{"compound": "(-111)-oriented β-ZrF4 surface", "system": "reaction Zr* + 4 F* + H(Me2amd)(g) → Zr vacancy + ZrF3(Me2amd)(g) + HF(g) (Me2amd = N,N'-dimethylacetamidinate) at a top Zr atom (originally bonded to 6 F), 1.80 nm² cell", "method": "HSE06-D3(BJ)//r2SCAN+rVV10", "remark": "r2SCAN+rVV10 missed its lab check on which materials etch", "total reaction energy per atom removed [eV]": 2.65}
{"compound": "HfF4 surface with (100) orientation", "system": "reaction Hf* + 4 F* + 3 SiI4(g) → Hf vacancy + HfFI3(g) + 3 SiFI3(g) at a top Hf atom (originally bonded to 6 F), 1.52 nm² cell", "method": "RPBE//r2SCAN+rVV10", "remark": "r2SCAN+rVV10 missed its lab check on which materials etch", "total reaction energy per atom removed [eV]": 0.45}
{"compound": "surface-fluorinated β-Ga2O3(010), 11.6 F nm⁻²", "system": "reaction Ga* + 3 F* + HBr(g) → Ga vacancy + GaF2Br(g) + HF(g) at a top Ga atom (originally bonded to 3 F and 2 O), 1.37 nm² cell", "method": "rev-vdW-DF2//r2SCAN+rVV10", "remark": "r2SCAN+rVV10 missed its lab check on which materials etch; the surface is metastable, as it has a lower form", "total reaction energy per atom removed [eV]": 3.43}
{"compound": "amorphous AlF3 model", "system": "reaction Al* + 3 F* + 2 Al(CH3)3(g) → Al vacancy + 3 AlF(CH3)2(g) at a top Al atom (originally bonded to 5 F), 1.39 nm² cell", "method": "RPBE//r2SCAN+rVV10", "remark": "r2SCAN+rVV10 missed its lab check on which materials etch; one site of one small amorphous model", "total reaction energy per atom removed [eV]": 1.85}
{"compound": "5-fold site on the GaF3(01-12) surface", "system": "reaction Ga* + 3 F* + 3 Sn(acac)2(g) → Ga vacancy + Ga(acac)3(g) + 3 SnF(acac)(g) at a top Ga atom (originally bonded to 5 F), 2.01 nm² cell", "method": "HSE06-D3(BJ)//r2SCAN+rVV10", "remark": "r2SCAN+rVV10 missed its lab check on which materials etch", "total reaction energy per atom removed [eV]": 2.39}
{"compound": "SnF4(001)", "system": "reaction Sn* + 4 F* + 2 Ga(NMe2)3(g) → Sn vacancy + SnF2(NMe2)2(g) + 2 GaF(NMe2)2(g) at a top Sn atom (originally bonded to 6 F), 1.65 nm² cell", "method": "HSE06-D3(BJ)//r2SCAN+rVV10", "remark": "r2SCAN+rVV10 missed its lab check on which materials etch", "total reaction energy per atom removed [eV]": 3.35}
{"compound": "bulk In2O3", "space_group": "Ia-3", "system": "etch reaction 1/2 In2O3(s) + 3 HCl(g) + N2H4(g) → InCl3(N2H4)(g) + 1.5 H2O(g)", "method": "RPBE//r2SCAN+rVV10", "remark": "only r2SCAN+rVV10 has a lab check's verdict; the last uptake includes an O atom's return to its site", "total reaction energy per atom removed [eV]": -2.15}
{"compound": "fluorinated monoclinic ZrO2(-111), with 18.0 F per nm²", "system": "reaction Zr* + 4 F* + 4 SiH4(g) → Zr vacancy + ZrH4(g) + 4 SiH3F(g) at a top Zr atom (originally bonded to already come out onto the surface, 6.4 Å from its site, and has 6 F), in a rebuilt form of the surface, 1.33 nm² cell", "method": "ωB97M-V//r2SCAN+rVV10", "remark": "r2SCAN+rVV10 missed its lab check on which materials etch; the surface has many rebuilt forms, and lower ones may exist; the surface is metastable, as it has a lower form", "total reaction energy per atom removed [eV]": 7.30}
{"compound": "ScF3(100) (6-fold coordinated site)", "system": "reaction Sc* + 3 F* + 2 HCl(g) → Sc vacancy + ScFCl2(g) + 2 HF(g) at a top Sc atom (originally bonded to 6 F), 1.62 nm² cell", "method": "r2SCAN+rVV10", "remark": "this method missed its lab check on which materials etch; includes a rearrangement of the surface; the vacancy's form may be peculiar to r2SCAN+rVV10", "total reaction energy per atom removed [eV]": 4.81}
{"compound": "NiCl2 surface with (10-14) orientation", "system": "reaction Ni* + 2 Cl* + Htfac(g) → Ni vacancy + NiCl(tfac)(g) + HCl(g) (tfac = trifluoroacetylacetonate) at a top Ni atom (originally bonded to 5 Cl), 1.44 nm² cell", "method": "r2SCAN+rVV10", "remark": "this method missed its lab check on which materials etch", "total reaction energy per atom removed [eV]": 3.16}
{"compound": "F-terminated wurtzite ZnO(10-10) with 11.9 F/nm²", "system": "reaction Zn* + 2 F* + HCOOH(g) → Zn vacancy + ZnF(HCOO)(g) + HF(g) at a top Zn atom (originally bonded to 4 F and 1 O), 1.34 nm² cell", "method": "r2SCAN+rVV10", "remark": "this method missed its lab check on which materials etch; the surface is metastable, as it has a lower form", "total reaction energy per atom removed [eV]": 2.59}
{"compound": "LaF3 surface with (0001) orientation", "system": "reaction La* + 3 F* + HI(g) → La vacancy + LaF2I(g) + HF(g) at a top La atom (originally bonded to 9 F), 1.33 nm² cell", "method": "rev-vdW-DF2//r2SCAN+rVV10", "remark": "r2SCAN+rVV10 missed its lab check on which materials etch", "total reaction energy per atom removed [eV]": 5.41}
{"compound": "surface-fluorinated α-Al2O3(0001), 10.2 F nm⁻²", "system": "reaction Al* + 3 F* + H(Me2amd)(g) → Al vacancy + AlF2(Me2amd)(g) + HF(g) (Me2amd = N,N'-dimethylacetamidinate) at a top Al atom (originally bonded to 3 F and 3 O), in a rebuilt form of the surface, 1.37 nm² cell", "method": "ωB97M-V//r2SCAN+rVV10", "remark": "r2SCAN+rVV10 missed its lab check on which materials etch; the starting site has a lower form; the surface has many rebuilt forms, and lower ones may exist", "total reaction energy per atom removed [eV]": 4.19}
{"compound": "fluorinated (-111) surface of monoclinic HfO2 with 18.3 F atoms per nm²", "system": "reaction Hf* + 4 F* + Hacac(g) → Hf vacancy + HfF3(acac)(g) + HF(g) at a top Hf atom (originally bonded to already come out onto the surface, 6.3 Å from its site, and has 6 F), in a rebuilt form of the surface, 1.31 nm² cell", "method": "HSE06-D3(BJ)//r2SCAN+rVV10", "remark": "r2SCAN+rVV10 missed its lab check on which materials etch; the surface has many rebuilt forms, and lower ones may exist; the surface is metastable, as it has a lower form", "total reaction energy per atom removed [eV]": 2.35}
{"compound": "bulk YF3 crystal", "space_group": "Pnma", "system": "etch reaction YF3(s) + 3 Hhfac(g) → Y(hfac)3(g) + 3 HF(g)", "method": "HSE06-D3(BJ)//r2SCAN+rVV10", "remark": "only r2SCAN+rVV10 has a lab check's verdict", "total reaction energy per atom removed [eV]": 2.62}
{"compound": "fluorinated rutile SnO2(110) (9.3 F/nm²)", "system": "reaction Sn* + 4 F* + 3 HCl(g) → Sn vacancy + SnFCl3(g) + 3 HF(g) at a top Sn atom (originally bonded to 5 O and 1 F), 1.29 nm² cell", "method": "rev-vdW-DF2//r2SCAN+rVV10", "remark": "r2SCAN+rVV10 missed its lab check on which materials etch; sensitive to the slab's thickness", "total reaction energy per atom removed [eV]": 3.55}
{"compound": "InF3(01-12)", "system": "reaction In* + 3 F* + 2 SiBr4(g) → In vacancy + InFBr2(g) + 2 SiFBr3(g) at a top In atom (originally bonded to 6 F), 1.17 nm² cell", "method": "HSE06-D3(BJ)//r2SCAN+rVV10", "remark": "r2SCAN+rVV10 missed its lab check on which materials etch", "total reaction energy per atom removed [eV]": 2.15}
{"compound": "amorphous HfF4", "system": "reaction Hf* + 4 F* + 2 Si(CH3)3(OCH3)(g) → Hf vacancy + HfF2(OCH3)2(g) + 2 SiF(CH3)3(g) at a top Hf atom (originally bonded to 6 F), 1.39 nm² cell", "method": "HSE06-D3(BJ)//r2SCAN+rVV10", "remark": "r2SCAN+rVV10 missed its lab check on which materials etch; one site of one small amorphous model", "total reaction energy per atom removed [eV]": 2.42}
{"compound": "Ir(111) with one atom added on the surface", "system": "reaction Ir* + Hhfac(g) → Ir(hfac)(g) + 0.5 H2(g) at the added Ir atom (originally bonded to 3 Ir), 1.59 nm² cell", "method": "rev-vdW-DF2//r2SCAN+rVV10", "remark": "not checked against measurements; its electronic state is in doubt", "total reaction energy per atom removed [eV]": 3.39}